We ran DFT-PBEsol on CuInTe2 (I-42d) (+2% biaxial strain in the (001) plane) and found that its E(ε) − E(0) is 3.972 meV atom⁻¹ and its mean biaxial stress (tension positive) is 1.084 GPa.